{"compound": "BaSiS3", "space_group": "C2/m", "method": "HSE06 hybrid DFT", "mean radius of the first coordination shell around the sulfur site [Å]": 2.121}
{"compound": "CS₂ (carbon bisulfide)", "space_group": "C2/c", "method": "r²SCAN+D3(BJ)", "mean radius of the first coordination shell around the sulfur site [Å]": 1.552}